Calculated properties

According to r2SCAN meta-GGA, an O atom (bonded to 2 In and 2 Zn; 3.30 Å from the defect) at an O vacancy (charge +2; the missing O was bonded to 3 In; nearest metals In at 2.3 Å, In at 2.4 Å, In at 3.0 Å, Ga at 3.5 Å and In at 3.6 Å) in low-density amorphous structure of InGaZnO4 at 5.53 grams per cubic centimetre (remark: not checked against measurements; a learned potential made the glass; includes a lasting rearrangement of the glass; without the cell's charged background, about 0.2 eV higher per unit of positive charge; with the core hole its sign may differ) has an initial-state O 1s core-level shift (CLS) from the mean O binding energy in the defect-free film of 0.62 eV and an initial-state O 1s core-level shift (CLS) from the same atom's binding energy in the pristine structure of 0.42 eV.